{"formula": "cubic SrTiO3", "sg": "Pm-3m", "case": "Ag on Sr's site", "xc": "r2SCAN", "r_min(Ag–O), charge state q = +3 [Å]": 2.07, "Ag displacement from the ideal lattice site, charge state +3 [Å]": 0.63, "r_min(Ag–O), charge state q = +1 [Å]": 2.11, "Ag displacement from the ideal lattice site, charge state +1 [Å]": 0.74}
{"formula": "rutile GeO2", "sg": "P42/mnm", "case": "O-vacancy-assisted migration of O-site S, path: the lowest for long-range travel, charge 0", "xc": "HSE06", "remark": "not checked against measurements", "migration barrier Em [eV]": 3.92}
{"formula": "Na2Si2O5 (amorphous)", "case": "one N2 molecule, energetically preferred site in one glass model, centered 1.07 Å from the nearest atom of the unperturbed network, closest approach N–Na at 2.51 Å, guest at rest", "xc": "r2SCAN+rVV10", "remark": "a learned potential made the glass; bonds of the glass change", "total Bader charge of the molecule [e]": -0.08, "bond distance within the molecule [Å]": 1.113, "greatest distance moved by any atom of the glass [Å]": 2.49, "E_strain (glass) [eV]": 0.22, "residual strain energy E_strain after removing the gas [eV]": 0.04}
{"formula": "H diffusion along the (10-11)[1-210] symmetric tilt grain boundary in hcp Ti", "xc": "PBEsol", "remark": "the same calculation in r2SCAN missed its lab check", "energy of the segregated solute minus that at its most stable site in bulk Ti [eV]": -0.09}
{"formula": "hydroxylated bixbyite Y2O3(111), with 3.1 bridging OH per nm²", "case": "surface O atom (bonded to H and 3 Y; 0.7 Å below the adsorbate-free surface's top heavy atom) beside reacted acetylacetone (enol) (split into C5H7O2 (on Y) and H (on O)), coverage 0.52 per nm²", "xc": "r2SCAN+rVV10", "remark": "other products may be lower", "d_O-H [Å]": 0.96, "distance from O to its nearest bonded Y neighbour [Å]": 2.34, "maximum bond distance r_max(O–Y) [Å]": 2.49}
{"formula": "bare MgO(100)", "case": "ligand transfer O* + CH3COCl → O-CO(CH3)* + Cl*, which hands Cl to a top Mg atom (originally bonded to 5 O), 1.41 nm² cell", "xc": "HSE06-D3(BJ)//r2SCAN+rVV10", "remark": "not checked against measurements", "activation energy Ea, referenced to the adsorbed state [eV]": 0.20, "TS energy relative to separated reactants [eV]": -0.43, "reverse activation barrier, Ea,rev [eV]": 1.20, "max_(i<j) (Ej − Ei) along the reaction path [eV]": 0.20}
{"formula": "ZnTe (F-43m) with Na on 3.12% of the Zn sites (5.6×10²⁰ cm⁻³)", "case": "periodic array of neutral dopants, at the undoped r2SCAN+rVV10 lattice, no spin-orbit coupling", "xc": "LAK on r2SCAN geometries", "remark": "not checked against measurements", "band velocity at EF normalised to the undoped value after correction for band folding by the dopant array": 0.92, "band-unfolding weight on the Fermi surface [%]": 89, "Na character of the band at the Fermi surface [%]": 0.2, "site-projected band weight at the Fermi surface (replaced atom, before doping) [%]": 0.6}
{"formula": "gas-phase ligand exchange Ru(acac)2(CO)2 + AlH3 → RuH(acac)(CO)2 + AlH2(acac)", "case": "acac: acetylacetonate", "xc": "ωB97M-V//ωB97X-D3(BJ)", "remark": "not checked against measurements", "ΔrH(298 K) [kJ mol⁻¹]": -190.7, "reaction Gibbs free energy (T = 100 °C, p = 1 bar) [kJ mol⁻¹]": -205.2, "reaction Gibbs free energy (T = 200 °C, p = 1 bar) [kJ mol⁻¹]": -209.9, "reaction Gibbs free energy (T = 300 °C, p = 1 bar) [kJ mol⁻¹]": -214.6, "reaction Gibbs free energy (T = 400 °C, p = 1 bar) [kJ mol⁻¹]": -219.4}
{"formula": "N_O in amorphous Ga-Zn oxide (Ga:Zn = 1:1)", "case": "site: O, original bonds: O–Ga 1.85 Å, O–Ga 1.89 Å, O–Zn 1.97 Å", "xc": "r2SCAN", "remark": "a learned potential made the glass; not checked against measurements, and a related check on crystals missed; one site in one model; includes a lasting rearrangement of the glass", "reaction energy for filling the oxygen vacancy with ½N2 (charge state 0 → -1, Fermi level at the CBM, negative if favorable) [eV]": -0.83, "reaction energy for filling the oxygen vacancy with ½N2 (charge state +2 → -1, Fermi level at the CBM, negative if favorable) [eV]": -0.72}
{"formula": "bare Ir(111)", "case": "C atom (in a molecule with no bond to the surface; bonded to 3 H and Si; one of 6 alike) of intact adsorbed SiMe3(NHSiMe3), coverage 0.98 per nm²", "xc": "r2SCAN on r2SCAN+rVV10 geometries", "remark": "at best metastable, as a reacted form is lower; the hole is probably overscreened in this small cell", "Bader charge of C with the core hole (hole charge included) [e]": -1.36, "increase in the adsorbate's Bader electron population with the core hole (an overestimate of the charge transfer)": 0.35}
{"formula": "polar Pca2₁ HfO2 with cation-site fractions of 6.25% La and 6.25% P", "case": "zero pressure, one Hf28La2P2O64 SQS", "xc": "r2SCAN+rVV10", "remark": "not checked against measurements; the polar phase is strongly distorted", "a lattice parameter [Å]": 5.278, "lattice constant b [Å]": 5.078, "lattice constant c [Å]": 5.120}
{"formula": "HfN", "sg": "Fm-3m", "case": "La diffusion via vacancies, Hf-site substitutional–vacancy pair, vacancy also on the Hf site", "xc": "PBEsol on r2SCAN geometries", "remark": "the same calculation in r2SCAN missed its lab check", "activation energy of diffusion at a fixed vacancy concentration [eV]": 4.59}
{"formula": "gaseous MoOBr3", "case": "name: tribromooxomolybdenum", "xc": "G0W0@ωB97X-D3(BJ)//ωB97X-D3(BJ)", "remark": "not checked against measurements", "binding energy of occupied level 1, counted from the highest, with levels of like energy grouped [eV]": 8.8, "binding energy of occupied level 2, counted from the highest, with levels of like energy grouped [eV]": 10.6, "binding energy of occupied level 3, counted from the highest, with levels of like energy grouped [eV]": 10.9, "binding energy of occupied level 4, counted from the highest, with levels of like energy grouped [eV]": 11.0, "binding energy of occupied level 5, counted from the highest, with levels of like energy grouped [eV]": 11.2, "binding energy of occupied level 6, counted from the highest, with levels of like energy grouped [eV]": 11.8}
{"formula": "a single Al adatom on Cu(110) under 1.5% of biaxial compression", "xc": "transition-state theory on PBEsol with r2SCAN+rVV10's prefactor", "remark": "not checked against measurements", "surface-diffusion hop rate per path, second-lowest-barrier direction, 25 °C [s⁻¹]": 1.1e-07, "surface-diffusion hop rate per path, second-lowest-barrier direction, 100 °C [s⁻¹]": 0.0010, "surface-diffusion hop rate per path, second-lowest-barrier direction, 250 °C [s⁻¹]": 35, "surface-diffusion hop rate per path, second-lowest-barrier direction, 400 °C [s⁻¹]": 11000}
{"formula": "CuAu-I ordered InGaAs2", "sg": "P-4m2", "case": "C on As's site next to Te on As's site, In and Ga in alternate (001) planes (the real alloy is mostly random), charge 0, Cs symmetry, local vibrational mode: the highest of 3, mainly a stretch of Ga-C", "xc": "r2SCAN", "harmonic wavenumber ν̃ [cm^-1]": 574, "harmonic frequency calculated in the 64-atom host supercell with one k-point [cm^-1]": 583, "harmonic frequency with ¹³C substituted for ¹²C at the defect C atom [cm^-1]": 553}
{"formula": "monoclinic ZrO2", "case": "vanadium at the Zr position, μ_tot(q = +1) = 0 μB, μ_tot(q = 0) = 1 μB", "xc": "r2SCAN", "remark": "such values missed their lab check", "luminescence band width at 0 K for capture of an electron by the defect with charge +1 [eV]": 0.51}